Simulation summary

We ran ωB97M-V//ωB97X-D3(BJ) on gaseous TiH2 (name: titanium dihydride) (remark: a ground state's spin is unsure) and found that its Ti 3d share of the extra electron's orbital in the relaxed anion is 97 % and its root-mean-square radius of the extra electron's orbital in the relaxed anion is 1.1 Å.

We ran ωB97M-V//ωB97X-D3(BJ) on gaseous TiBr2 (name: titanium dibromide) (remark: a ground state's spin is unsure) and found that its Ti 3d share of the extra electron's orbital in the relaxed anion is 94 % and its root-mean-square radius of the extra electron's orbital in the relaxed anion is 1.2 Å.

We ran ωB97M-V//ωB97X-D3(BJ) on gaseous Ti(iPr)Cl3 (name: trichloro(isopropyl)titanium) and found that its Ti 3d share of the extra electron's orbital in the relaxed anion is 80 %, its Cl 3p share of the extra electron's orbital in the relaxed anion is 12 %, its share of the extra electron's orbital in the relaxed anion that lies outside the free atoms' occupied shells is 7 % and its root-mean-square radius of the extra electron's orbital in the relaxed anion is 1.2 Å.

We ran ωB97M-V//ωB97X-D3(BJ) on gaseous Ti(SiH3)Cl3 (name: trichloro(silyl)titanium) and found that its Ti 3d share of the extra electron's orbital in the relaxed anion is 81 %, its Cl 3p share of the extra electron's orbital in the relaxed anion is 12 %, its share of the extra electron's orbital in the relaxed anion that lies outside the free atoms' occupied shells is 6 % and its root-mean-square radius of the extra electron's orbital in the relaxed anion is 1.3 Å.

When gaseous Ti(SMe)4 (name: tetrakis(methanethiolato)titanium) is calculated with ωB97M-V//ωB97X-D3(BJ), the Ti 3d share of the extra electron's orbital in the relaxed anion is 89 %, the share of the extra electron's orbital in the relaxed anion that lies outside the free atoms' occupied shells is 4 % and the root-mean-square radius of the extra electron's orbital in the relaxed anion is 1.3 Å.

When gaseous TiCpMe2 (name: (cyclopentadienyl)dimethyltitanium) is calculated with ωB97M-V//ωB97X-D3(BJ), the Ti 3d share of the extra electron's orbital in the relaxed anion is 88 %, the C 2p share of the extra electron's orbital in the relaxed anion is 7 % and the root-mean-square radius of the extra electron's orbital in the relaxed anion is 1.3 Å.

When gaseous TiCl3(NEt2) (name: trichloro(diethylamido)titanium) is calculated with ωB97M-V//ωB97X-D3(BJ), the Ti 3d share of the extra electron's orbital in the relaxed anion is 80 %, the Cl 3p share of the extra electron's orbital in the relaxed anion is 12 %, the share of the extra electron's orbital in the relaxed anion that lies outside the free atoms' occupied shells is 8 % and the root-mean-square radius of the extra electron's orbital in the relaxed anion is 1.3 Å.

We ran ωB97M-V//ωB97X-D3(BJ) on gaseous TiMeF2 (name: difluoro(methyl)titanium) (remark: a ground state's spin is unsure) and found that its Ti 3d share of the extra electron's orbital in the relaxed anion is 91 %, its share of the extra electron's orbital in the relaxed anion that lies outside the free atoms' occupied shells is 5 % and its root-mean-square radius of the extra electron's orbital in the relaxed anion is 1.1 Å.

When gaseous TiH2Cl2 (name: dichlorodihydridotitanium) is calculated with ωB97M-V//ωB97X-D3(BJ), the Ti 3d share of the extra electron's orbital in the relaxed anion is 89 %, the Cl 3p share of the extra electron's orbital in the relaxed anion is 5 %, the share of the extra electron's orbital in the relaxed anion that lies outside the free atoms' occupied shells is 6 % and the root-mean-square radius of the extra electron's orbital in the relaxed anion is 1.1 Å.